Calculated properties

Within r2SCAN+rVV10, the (210) surface of BaCu2Te2 [Pnma] (ending in Cu over Cu and Ba, from the bulk band edges) is found to have an ionization energy of 3.95 eV.

The (101) surface plane of AlCd₂AgTe₄ [I4̄2m] (outermost layer a half layer of Ag, subsurface Te, from the bulk band edges) was studied in r2SCAN+rVV10, where its ionization energy equals 5.42 eV.

Within hybrid DFT (HSE06), the (201̄) surface plane of Al₂Te₅ [C2/m] (outermost layer Te, subsurface Te and Al, from the bulk band edges) is found to have an ionization energy of 5.12 eV.

The (101̄0) surface plane of PdCaTeO₆ [P3̄1c] (outermost layer Pd (out of PdTe), subsurface a half layer of O, a half layer of O, Te (out of PdTe) and Ca₂O₄, from the bulk band edges) was studied in DFT (r2SCAN), where its ionization energy equals 6.66 eV.